crystal	space group	case	method	theoretical Kane energy at the minimum direct band gap [eV]
Ba2 In1 La1 Se5	Cmc21, No. 36	gap: HSE06, wavelength: 589, thickness: 500	r²SCAN+rVV10	1.00